Simulation summary

NbTe3 (#63) / HSE06 with spin-orbit coupling / calculated E_g 0.00 eV
LiPrS2 (#166) / DFT-HSE06 (remark: 4f levels left out) / calculated E_g 2.59 eV
SrCd2As2 (#164) / DD-RSH-CAM with spin-orbit coupling / calculated E_g 0.90 eV
defect chalcopyrite mercury gallium telluride / DFT-HSE06 / calculated E_g 1.47 eV